formula	space group	theory	remark	formation energy from the elements [eV/atom]
Cd3Zn3S2Se4	P3m1	r2SCAN meta-GGA	-	-0.80
NiPtRu2	No. 99	HSE06 hybrid DFT	doubtful: it includes the strain energy of another functional's geometry	0.09
K6B2As3P	No. 1	r2SCAN meta-GGA	-	-0.52
Pt2Pb3Se2Te3	R3m	DFT (PBEsol)	-	-0.28